{"formula": "slab model of the tetragonal HfO2 (001) surface (P42/nmc, free-standing, 6 cation layers)", "case": "3.6 × 3.6 × 5.2 Å cell setting, surface peroxide formed by adding 2 O per face per 25 Å² cell", "xc": "PBEsol on r2SCAN+rVV10 geometries", "remark": "not checked against measurements; the bare film is only metastable; it may have no barrier to the lower form; only metastable", "oxygen adsorption energy E_ads per adatom in the peroxo configuration, with respect to the clean film and O2 (exothermic if negative) [eV]": 0.224}
{"formula": "slab model of the tetragonal ZrO2 (112) surface (P42/nmc, free-standing, 8 cation layers)", "case": "indexed in a 3.6 × 3.6 × 5.2 Å basis, double-sided NH3 adsorption, 1 per side per 37 Å² cell", "xc": "r2SCAN on r2SCAN+rVV10 geometries", "remark": "not checked against measurements; the bare film is only metastable; it may have no barrier to the lower form; only metastable", "energy of adsorption on the initially bare film, per NH3 (negative when energetically favoured) [eV]": -1.408}
{"formula": "a free-standing (100) film of 6 cation layers cut from non-polar orthorhombic (Pbcn) Hf0.5Zr0.5O2", "case": "indexed on a 4.9 × 5.7 × 5.2 Å cell, Hf and Zr in alternate planes, with 1 H2O taken up on each face per 30 Å² cell", "xc": "r2SCAN+rVV10", "remark": "this method missed its lab check; the bare film is only metastable", "energy of adsorption on the initially bare film, per H2O (negative when energetically favoured) [eV]": -2.222}